Task: estimate the r2SCAN result for W₂CrMn₃ (R-3m).
Answer: mean local plus induced spin moment per Cr atom 1.46 μ_B and mean local plus induced spin moment per Mn atom 2.15 μ_B